| formula | system | method | remark | result |
|---|---|---|---|---|
| Si | Hf_i defect, charge 0, spin 1, about C3v symmetry, nucleus: Si with 4 Si at 2.33 to 2.48 Å and 1 Hf at 2.82 Å, 2.82 Å from the atom with the most spin, mean of 3 alike | PBEsol on HSE06 geometries | the ground state is unsure; sensitive to the k-mesh | local spin population from Voronoi analysis 0.060 electrons |
| reaction Ru(CH2CHCHCH2)(CO)3(g) + 3 CH3OH(g) → Ru(s) + CH2CHCHCH2(g) + 6 HCHO(g) | - | optB88-vdW//rev-vdW-DF2 | this method missed its lab check, putting depositions too far uphill | ΔE_elec of reaction 4.91 eV; thermodynamic driving force as ΔG of reaction at 200 °C, each gas at 1 bar 2.29 eV; thermodynamic driving force as ΔG of reaction at 300 °C, each gas at 1 bar 1.85 eV; thermodynamic driving force as ΔG of reaction at 400 °C, each gas at 1 bar 1.41 eV |